- substitutional H on an O site in amorphous indium magnesium oxide (In/Mg = 5/1), Fermi level at E_c, μ referenced to ½E[O2] and ½E[H2]: HSE06 (relaxed in HSE06) (remark: a learned potential made the glass; not checked against measurements) root-mean-square deviation of the formation energy from its site average, charge +1 0.34 eV
- interstitial H in amorphous In2O3 (in cells of 150 atoms), E_F = E_CBM, μ = ½E(H2): hybrid DFT (HSE06) (remark: a learned potential made the glass; not checked against measurements) root-mean-square deviation of the formation energy from its site average, charge +1 0.26 eV, site-to-site spread (1σ) in the formation energy of the -1 state with only the hydride counted for the -1 state 0.38 eV
- fluorine incorporated in place of oxygen in an amorphous In-Zn-O network (In-to-Zn ratio of 1 to 5), Fermi level at E_c, μ referenced to ½E[F2] and ½E[O2]: HSE06 (relaxed in HSE06) (remark: a learned potential made the glass; not checked against measurements) root-mean-square deviation of the formation energy from its site average, charge +1 0.43 eV
- substitutional hydrogen on an oxygen site, H_O, in amorphous indium gallium tin oxide (In:Ga:Sn = 4:1:1), Fermi level at E_c, μ referenced to ½E[O2] and ½E[H2]: hybrid DFT (HSE06) (remark: a learned potential made the glass; not checked against measurements; some of its traps are shallow in r2SCAN, and may ionise in a larger cell; at some sites another trap is over 1 eV lower) root-mean-square deviation of the formation energy from its site average, charge -1 0.56 eV
- Cl_O in amorphous In-Ga-Zn-O (In:Ga:Zn = 5:1:6), Fermi level at E_c, μ referenced to ½E[Cl2] and ½E[O2]: DFT (r2SCAN) (remark: a learned potential made the glass; not checked against measurements; the sites that gave a value needn't be typical; some sites trap no further electrons; some of its traps are shallow in r2SCAN, and may ionise in a larger cell) root-mean-square deviation of the formation energy from its site average, charge -1 0.45 eV
- substitutional hydrogen on an oxygen site, H_O, in amorphous gallium tin zinc oxide (Ga:Sn:Zn = 1:2:4), Fermi level at E_c, μ referenced to ½E[O2] and ½E[H2]: DFT (r2SCAN) (remark: a learned potential made the glass; not checked against measurements; some of its traps are shallow in r2SCAN, and may ionise in a larger cell; at some sites another trap is over 1 eV lower) root-mean-square deviation of the formation energy from its site average, charge -1 0.41 eV
- fluorine incorporated in place of oxygen in an amorphous In-Zn-O network (In-to-Zn ratio of 2 to 1), Fermi level at E_c, μ referenced to ½E[F2] and ½E[O2]: DD-PBE0 (remark: a learned potential made the glass; not checked against measurements; some sites trap no further electrons) root-mean-square deviation of the formation energy from its site average, charge +1 0.26 eV